Crystal, Symmetry, System, Method, Remark, Result
SrRuTeO6, P-31m, -, PBEsol+DMFT, -, largest long-lived d-shell local moment in the paramagnetic state 0.954 Bohr magnetons; maximum instantaneous local moment of a d shell 1.878 Bohr magnetons; m*/m_band 1.756
Ge2Sb2Te3S2, Cm, -, DFT-LDA, -, enthalpy of formation -0.10 eV atom⁻¹
Ca3GeO5, P-43m, -, rigid-ion Morse (force field), -, polycrystalline longitudinal sound velocity 5.990 km/s; shear sound speed (polycrystalline) 2.521 km/s; θ_D^el 345.4 K
TaRh, Pmma, -, GGA-PBEsol, -, average DOS within approximately ±0.4 eV of the Fermi level 0.807 states/eV per atom; Voigt–Reuss–Hill shear modulus 84.11 GPa; E_Hill 227.8 GPa; highest phonon frequency at q = 0 for the cell used in the calculation 211.7 cm^-1; Hill-averaged Poisson ratio 0.354; polycrystalline longitudinal sound velocity 4.932 km/s
Ba3Te2O9, R-3m, -, TASK, doubtful, reciprocal of the direction-averaged inverse hole effective mass 1.715 mₑ
ordered Cs1.5Na1.5P, P3m1, -, PBE0, -, computed smallest valence-to-conduction band gap at the same k-point 0.837 eV
TiCo3B2, P6/mmm, -, HSE12s, doubtful: the cell isn't fully relaxed, average DOS within approximately ±0.2 eV of the Fermi level 0.274 states/eV per atom; spin polarization P close to the Fermi level 61.41 %; max. atomic spin moment m_s 1.780 Bohr magnetons
CaSiP2O8, C2/c, -, MACE-MPA-0+D3(BJ) (machine-learned potential), -, enthalpy of formation -2.81 eV atom⁻¹
ordered BaMg0.75Zn0.25, P4/mmm, under biaxial strain of +1.2% in the (001) plane, HSE, -, computed energy gap 0.00 eV
C2H6Cd, P2_1/c, -, rVV10, -, m_e* 0.76 mₑ
Ge2S3H2, R-3, under biaxial strain of -0.75% in the (0001) plane, HSE06+D3, -, a-axis lattice constant 9.775 Å; c-axis length 21.93 Å; theoretical density 2.674 g cm⁻³; avg. NN distance r_NN 1.819 Å; shortest H nearest-neighbour distance 1.519 Å; maximum distance from H to its first-shell neighbors 1.526 Å
WMo2S2Se2Te2, P3m1, under biaxial strain of -2% in the (0001) plane, PBE0, -, computed energy gap 0.69 eV